Simulation summary

LaScZn4 intermetallic (F-43m); PBEsol; D(E) averaged from about 0.4 eV below to about 0.4 eV above EF: 0.705 states/eV per atom
W5MoIr5Cu intermetallic (Pm), Re(W) (site 5 of 5), on 1 of 10 sublattice sites; r2SCAN+SOC; D(E) averaged from about 0.4 eV below to about 0.4 eV above EF: 0.554 states/eV per atom
Sr2AgGa intermetallic (P21/m), Ba(Sr) (next to 4 Ag and 3 Ga), on 1 of 16 sublattice sites; HSE06; D(E) averaged from about 0.4 eV below to about 0.4 eV above EF: 0.564 states/eV per atom
VNbO4 (Pmma), neutral O interstitial, 24-atom cell; PBEsol; D(E) averaged from about 0.4 eV below to about 0.4 eV above EF: 0.355 states/eV per atom; spin polarization near the Fermi level: 41.26 %; total magnetic moment per cell: 4.956 μB; maximum local spin moment: 1.039 μB
zirconium tin nitride Zr3SnN (Cmcm), C(N), on 1 of 6 sublattice sites; WC; D(E) averaged from about 0.4 eV below to about 0.4 eV above EF: 0.517 states/eV per atom
W3Mo3Pt2 (P4mm), Ga substituting for Pt (next to 4 Mo and 8 W), 1 in 8; r²SCAN; D(E) averaged from about 0.4 eV below to about 0.4 eV above EF: 0.698 states/eV per atom
Ba3Zr2TaO9 (P-3m1), Cl substituting for O (next to 2 Zr), 1 in 18; PBEsol; D(E) averaged from about 0.4 eV below to about 0.4 eV above EF: 0.211 states/eV per atom
Ta4Nb2VC7 (R3m); GAM; D(E) averaged from about 0.4 eV below to about 0.4 eV above EF: 0.382 states/eV per atom